| crystal | space group | system | theory | remark | result |
|---|---|---|---|---|---|
| In-Ga-Zn oxide (amorphous, 1:3:6 metal atomic ratio) | - | O atom (neighbours Ga at 1.82 Å (which has 4 O), Zn at 1.92 Å (4 O), In at 2.15 Å (5 O); 2.73 Å from the defect) at an O vacancy with one H 2.3 Å away (charge -1; as H on metal; the missing O was bonded to 1 Ga and 3 Zn; the metals nearest to the vacant site are Ga at 1.5 Å, Zn at 1.7 Å, Zn at 1.7 Å, Zn at 2.6 Å and In at 3.4 Å) | r²SCAN ΔSCF | not checked against measurements; a learned potential made the glass; metals trap two of the electrons, and in HSE06 such forms are almost never as stable as charge +1; without the cell's charged background, about 0.2 eV higher per unit of positive charge | ΔBE(O 1s) relative to the O mean in the defect-free film -0.35 eV |
| ordered Hf0.5Zr0.5O2 | #7 | complex of a strontium atom occupying a hafnium lattice site and a titanium atom occupying a hafnium lattice site, polar orthorhombic phase, Hf and Zr in alternate (001) planes, charge -1, spin 1/2, about C1 symmetry, nucleus: Ti with 6 O at 1.77 to 2.22 Å, part of the defect, 3.87 Å from the atom with the most spin | DD-PBE0 on HSE06 geometries | not checked against measurements; this charge is never the stable one | nuclear quadrupole coupling constant CQ of ⁴⁷Ti -35.7 MHz |
| reaction MoO2(acac)2* → MoO(acac)2* + O* on Mo(321) | - | acac: acetylacetonate | harmonic transition-state theory on RPBE//rev-vdW-DF2 | the barrier may be far too high, as the path may not begin at the reactant's lowest pose | log10 of the forward rate constant in s⁻¹ at 200 °C 7.9; log10 of the forward rate constant in s⁻¹ at 300 °C 9.0; log10 of the forward rate constant in s⁻¹ at 400 °C 9.7; log10 of the site-normalized backward rate constant in s⁻¹ at unit coverages, 300 °C 3.0 |
| H/Si(100)-(2×1) at 1 ML coverage (one H on each dimerized Si) | - | band of the rock of CH3 bonded to C (mixed with the rock of CH2 bonded to two C; rock of CH2 bonded to C and Si; one mode per cell) at the reacting site after the step Si-H* + Si(nPr)Cl3 → Si-Si(nPr)Cl2* + HCl, in-plane cell area of 1.2 nm² | r²SCAN+rVV10 | not checked against measurements; the product may have lower forms | IIR per cell (E ⊥ surface) 0.6 km/mol |
| loss of one F atom from adsorbed SiF2CH3 to the Co/Si-terminated CoSi2(110) surface, leaving SiFCH3* and F* | - | - | rev-vdW-DF2 | this method missed its lab check | ETS − EIS, with the adsorbed reactant as initial state 0.43 eV |
| amorphous In-Ga mixed oxide with a molar In-to-Ga ratio of 2:1 | - | In atom (bonded to 7 O; 3.94 Å from the defect) at an O vacancy (charge +2; the missing O was bonded to 4 In; nearest metals In at 2.3 Å, In at 2.3 Å, In at 2.5 Å, In at 2.7 Å and Ga at 3.8 Å) | LAK on r²SCAN geometries | such values missed their lab check, which had only other elements; a learned potential made the glass | ¹¹⁵In nuclear quadrupole coupling constant (C_Q) -266 MHz |
| O-deficient t-HfO2 (P42/nmc) with 3.12% of O sites vacant and uncompensated | - | Hf32O62 cell, energetically most favorable orientation of this phase when held to the polar phase's (001) plane at -2% equibiaxial strain | r²SCAN | not checked against measurements; the tetragonal cell has distorted in this method | max(apc, bpc, cpc) 5.241 angstrom |
| diamond(100)-(2×1), with one H on each dimer atom | - | etch step (*C)2(*CH)CH + Cl2(g) → (*C)2CHCl + *CHCl (Cl2 breaking the C-C dimer bond), 1.01 nm² cell | ωB97M-V//r²SCAN+rVV10 | not checked against measurements | energy change from the separated reactants to the product 1.80 eV; energy of reaction at the most stable site found, referenced to the separated reactants 1.11 eV |
| cubic In2O3 | - | selenium atom occupying an oxygen lattice site, overall spin moment 1 μB when the defect charge is +1, 0 μB when it is 0 | HISS + one-dimensional multiphonon theory with HSE06 coupling | one charge is never the lowest (negative U); other routes probably dominate; such values missed their lab check badly, and real capture can be far faster | electron trapping cross-section at 300 K, direct multiphonon mechanism, trap charge +1 before capture 3.3e-15 cm² |
| La_Zr–V_O pair at the 180° (100) DW in polar o-phase ZrO2 (Pca2_1) | - | opposite tetragonal pattern on the two sides of the wall, polar layers matched, in the +1 charge state, at (0, 0, 0) plus (-0.25, -0.25, 0.25) of the non-polar parent cell, 3-fold O position, 51 Å² wall area per defect | LDA on r²SCAN+rVV10 geometries | not checked against measurements; uncorrected for its images' field, which can attract the wall | magnitude of ΔE between the domains on either side of the wall 0.005 eV |
| wurtzite AlN | P63mc | Zn on Al's site next to Zr on Al's site, charge +1, spin 1/2, about Cs symmetry, nucleus: Al with 4 N at 1.87 to 1.90 Å, 1.9 Å from the atom with the most spin | HSE06 | - | e²qQ/h of ²⁷Al 4.66 MHz; asymmetry parameter η 0.47; Voronoi spin population of the atom -0.002 electrons; s-orbital spin population in the atom's PAW sphere -0.003 electrons; p contribution to the site's PAW-sphere spin magnetisation -0.004 electrons; integrated d spin density inside the atomic PAW sphere 0.003 electrons |
| α-quartz SiO2 | P3221 | S on O's site next to a vacancy of O, charge +1, spin 1/2, about C1 symmetry, nucleus: Si with 2 O at 1.61 to 1.63 Å and 1 S at 2.10 Å, with the most spin | DD-PBE0 on HSE06 geometries | this charge is never the stable one; the isotropic part lacks core polarization | isotropic ²⁹Si hyperfine parameter A_iso -1050 MHz; anisotropic part b of the silicon-29 hyperfine interaction (where A∥ = a + 2b) -60.8 MHz |